| Crystal | Case | Method | Result |
|---|---|---|---|
| gaseous Mg(OH)⁺ | singlet, cation of: hydroxomagnesium | ωB97X-D3(BJ) | Hirshfeld charge on the Mg atom 1.30 e; Hirshfeld charge on the hydroxo ligand -0.30 e |
| gaseous Mg(EtCp)⁻ | singlet, anion of: (ethylcyclopentadienyl)magnesium | ωB97X-D3(BJ) | Hirshfeld charge on the Mg atom -0.32 e; Hirshfeld charge on the ethylcyclopentadienyl ligand -0.68 e |
| gaseous Mg(OH)2⁻ | doublet, anion of: dihydroxomagnesium | ωB97X-D3(BJ) | Hirshfeld charge on the Mg atom -0.02 e; Hirshfeld charge on each hydroxo ligand -0.49 e; Hirshfeld spin population on the Mg atom 0.87; Hirshfeld spin population on each hydroxo ligand 0.07 |
| gaseous Mg(O2CH)⁺ | singlet, cation of: (formato)magnesium | ωB97X-D3(BJ) | Hirshfeld charge on the Mg atom 1.20 e; Hirshfeld charge on the formato ligand -0.20 e |
| gaseous MgCl(NMe2) | name: chloro(dimethylamido)magnesium | ωB97X-D3(BJ) | Hirshfeld charge on the Mg atom 0.72 e; Hirshfeld charge on the Cl atom -0.37 e; Hirshfeld charge on the dimethylamido ligand -0.35 e |
| gaseous MgF⁺ | singlet, cation of: magnesium monofluoride | ωB97X-D3(BJ) | Hirshfeld charge on the Mg atom 1.37 e; Hirshfeld charge on the F atom -0.37 e |
| gaseous Mg(OAc)2 | name: bis(acetato)magnesium | ωB97X-D3(BJ) | Hirshfeld charge on the Mg atom 0.67 e; Hirshfeld charge on each acetato ligand -0.33 e |
| gaseous MgCl(NCO) | name: chloro(isocyanato)magnesium | ωB97X-D3(BJ) | Hirshfeld charge on the Mg atom 0.80 e; Hirshfeld charge on the Cl atom -0.35 e; Hirshfeld charge on the isocyanato ligand -0.45 e |
| gaseous Mg(NH2)⁻ | singlet, anion of: amidomagnesium | ωB97X-D3(BJ) | Hirshfeld charge on the Mg atom -0.49 e; Hirshfeld charge on the amido ligand -0.51 e |